Calculated properties

According to r2SCAN, CN2NbTi2 [I4mm] has an average DOS within approximately ±0.2 eV of the Fermi level of 0.305 states/eV per atom.
According to r2SCAN, CdSiN2 [R3m] has an average volume per atom of 12.2 Å³ per atom.
At the PBE level, AlGa3O6 [Cm] shows a mean distance d_avg of the 6 nearest atoms from the Al site of 1.960 Å.
At the r2SCAN level, HfSe8TiZr2 [P2/m] shows a computed bandgap of 0.30 eV.